Q: What does r2SCAN meta-GGA give for tetragonal Fe6RhAl (No. 123)?
A: The net magnetization is 2.2 μ_B/atom.